DFT results

Calculations on OH adsorbed on Mo(321) already carrying 6.3 Br adatoms per square nanometre (surface cell area 1.11 nm²) with rev-vdW-DF2 yield a smallest bond length between O of the adsorbate and Mo of the surface of 2.05 angstrom and a length of the O–H bond in the adsorbed state of 0.97 angstrom.